formula	space group	case	functional	remark	result
MnMoN$_2$	P$\bar{6}$m2, No. 187	-	GGA-PBE	not the ground state	mean density of states in a window of roughly ±0.2 eV centred on E$_F$ 0.514 states/eV per atom; mean Fermi velocity ⟨v$_F$⟩ 1.726 10⁵ m/s; spin polarisation near the Fermi level 53.21 %; maximum local spin moment 2.624 μ_B
NbC	P6$_3$/mmc, No. 194	-	GGA-PBEsol	-	mean density of states in a window of roughly ±0.2 eV centred on E$_F$ 0.508 states/eV per atom; mean Fermi velocity ⟨v$_F$⟩ 4.136 10⁵ m/s
ReMoS$_2$Te$_2$	P3m1, No. 156	-	DFT-LDA	-	mean density of states in a window of roughly ±0.2 eV centred on E$_F$ 0.417 states/eV per atom
ZrTi3N4	C2/m	+1.5% uniaxial strain along [001], other dimensions held	GGA-PBE	-	mean density of states in a window of roughly ±0.2 eV centred on E$_F$ 0.425 states/eV per atom; E$_{strained}$ − E$_{unstrained}$ 3.019 meV/atom; axial stress under uniaxial loading (tensile positive) 6.331 GPa
Ga2NP	R3m	at 9 GPa	BLYP	-	mean density of states in a window of roughly ±0.2 eV centred on E$_F$ 0.070 states/eV per atom
NaSn$_3$	Pm$\bar{3}$m, No. 221	uniaxially strained by +2.4% along [001], zero transverse strain	r²SCAN	-	mean density of states in a window of roughly ±0.2 eV centred on E$_F$ 0.434 states/eV per atom; E$_{strained}$ − E$_{unstrained}$ 2.830 meV/atom; axial stress under uniaxial loading (tensile positive) 1.256 GPa
Ti$_3$ZrSi$_4$	Pmmm, No. 47	(010) plane strained biaxially by +1.6%	GGA-PBEsol	-	mean density of states in a window of roughly ±0.2 eV centred on E$_F$ 0.543 states/eV per atom; E$_{strained}$ − E$_{unstrained}$ 4.574 meV/atom; average of the two in-plane principal stresses (tension taken as positive) 3.020 GPa
AgAu2Sn	F-43m	-	revTPSS	-	mean density of states in a window of roughly ±0.2 eV centred on E$_F$ 0.261 states/eV per atom; mean Fermi velocity ⟨v$_F$⟩ 9.673 10⁵ m/s
CoSi	Fm-3m	-	GGA-PBEsol	-	mean density of states in a window of roughly ±0.2 eV centred on E$_F$ 0.735 states/eV per atom; mean Fermi velocity ⟨v$_F$⟩ 4.365 10⁵ m/s; total energy with respect to the P213 structure 762.2 meV/atom
breithauptite (NiSb)	P6$_3$/mmc, No. 194	-	GGA-PBEsol	-	mean density of states in a window of roughly ±0.2 eV centred on E$_F$ 0.513 states/eV per atom; mean Fermi velocity ⟨v$_F$⟩ 6.595 10⁵ m/s; ħω_p (directional average) 6.374 eV; ħω_p,ab 6.567 eV; Drude plasma frequency for light polarized along c 5.968 eV; ρ$_{0λ}$ averaged over transport directions 9.739 10⁻¹⁶ Ω m²
NbMoN$_2$	P$\bar{6}$m2, No. 187	+2% biaxial (0001) strain at constant perpendicular cell length	GGA-PBEsol	-	mean density of states in a window of roughly ±0.2 eV centred on E$_F$ 0.460 states/eV per atom; mean Fermi velocity ⟨v$_F$⟩ 3.884 10⁵ m/s; E$_{strained}$ − E$_{unstrained}$ 20.11 meV/atom; average of the two in-plane principal stresses (tension taken as positive) 15.43 GPa
Sn	P6$_3$/mmc, No. 194	-	DFT-LDA	doubtful	mean density of states in a window of roughly ±0.2 eV centred on E$_F$ 0.065 states/eV per atom